HSE06 gives trigonal BeCd$_{5}$O$_{6}$ [P3m1, No. 156] a theoretical lowest direct bandgap of 1.325 eV and a hole eff. mass (directional harmonic avg.) of 0.676 m₀.

HSE06 gives orthorhombic Rb$_{3}$SbO$_{4}$ [Imm2, No. 44] a theoretical lowest direct bandgap of 4.009 eV and a hole eff. mass (directional harmonic avg.) of 3.823 m₀.

DD-r2SCANH predicts that monoclinic PbGeBr$_{4}$ [P2/m, No. 10] has a theoretical lowest direct bandgap of 3.697 eV.

DD-PBE0 gives orthorhombic Ca$_{2}$PtO$_{4}$ [Cmmm, No. 65] (3 GPa) a theoretical lowest direct bandgap of 4.070 eV.

r2SCANh predicts that rhombohedral AlB$_{6}$N$_{7}$ [R3, No. 146] has a theoretical lowest direct bandgap of 5.359 eV.

evGW@r2SCAN predicts that pyrite-type GeN$_{2}$ (uniaxial strain ε = -3% along [111]) has a theoretical lowest direct bandgap of 5.215 eV and a median of the optical transition energies of 10.83 eV.

HSE06+D3(BJ) predicts that triclinic C$_{3}$Br$_{6}$ [P$\bar{1}$, No. 2] has a theoretical lowest direct bandgap of 3.509 eV.

B1WC gives tetragonal Ag$_{2}$MgGeS$_{4}$ [I$\bar{4}$2m, No. 121] (with the lattice vectors of K$_{2}$MgGeS$_{4}$) a theoretical lowest direct bandgap of 1.852 eV.